* Si dangling bond (backed by three O) with Sb in place of the Si near the interface of nitrided SiO2 on Si(001), within non-crystalline SiO<sub>2</sub>, 5.9 Å from interface no. 1: HISS (remark: one site in one model; not checked against measurements) passivation reaction energy (negative if exothermic) exchanging atoms with rhombohedral Sb and Si (Fermi level at mid-gap of Si) 1.87 eV
* Si dangling bond (backed by two Si and one Ge) with Sb in place of the Si near the interface of SiO2 on Si0.5Ge0.5(001) strained to Si, in the Si<sub>0.5</sub>Ge<sub>0.5</sub>, 0.8 Å away from interface 2: HISS (remark: one site in one model; not checked against measurements) passivation reaction energy (negative if exothermic) exchanging atoms with rhombohedral Sb and Si (Fermi level at mid-gap of Si0.5Ge0.5) -1.15 eV